First-principles data

C15H14O2 (P-1) | r²SCAN+rVV10 | electron mass (at 4° from a): 2.2 m_e | electron mass (at 5° from the normal to the ac plane): 4.4 m_e
AsBa₂PPb (#11) | r²SCAN+rVV10 | band centre from the valence band top (filled shells, As 4s): -9.75 eV | electrons per atom (filled shells, As 4p): 4.4 | band centre from the valence band top (filled shells, As 4p): -1.58 eV | electrons per atom (filled shells, P 3p): 4.6 | band centre from the valence band top (filled shells, P 3p): -1.70 eV
CoRhRuTa (#47) | r²SCAN | states at Fermi level with spin-orbit coupling: 0.71 per eV per atom | cohesive energy with spin-orbit coupling: 6.20 eV/atom
Ir₃Ru₄ (#176), 99Ru Mössbauer spectrum | r²SCAN | mean isomer shift against Ru metal: -0.07 mm/s
PrRh₂Si₂ (#139) | r²SCAN | formation energy: -1.14 eV/atom
CuPd₂Ti₃ (#65) | r²SCAN | net magnetic moment: 0.00 μB/atom
PbBi2RuO8 (P2/m) | r²SCAN | states at Fermi level with spin-orbit coupling: 0.10 per eV per atom
AlCa₄Sn₃ (#25) | r²SCAN | interband ε2 (0.5 eV): 5.9 | interband ε2 (0.75 eV): 6.1 | interband ε2 (1 eV): 6.8 | interband ε2 (1.25 eV): 12 | interband ε2 (1.5 eV): 15 | interband ε2 (2 eV): 13
PdSc₆Zn₃ (#11) | r²SCAN | plasma frequency: 1.64 eV | rms Fermi velocity: 1.67 ×10⁵ m/s | resistivity times mean free path: 33.5 ×10⁻¹⁶ Ω m² | lowest plasma frequency: 1.43 eV | highest plasma frequency: 1.79 eV | resistivity times mean free path along best axis: 28.3 ×10⁻¹⁶ Ω m²
CuFe₂Ni₆ (#12) | r²SCAN | formation energy: -0.06 eV/atom
orthorhombic perovskite CrO₃Sc | r²SCAN+U shifted to the HSE06 gap | refractive index at long wavelengths: 2.17 | electronic permittivity: 4.70 | refractive index at 589 nm: 2.22 | birefringence at long wavelengths: 0.061 | birefringence at 589 nm: 0.064 | Abbe number: 32
AgBr₆CsSe (#149) | r²SCAN+rVV10 | volume: 37.9 Å³/atom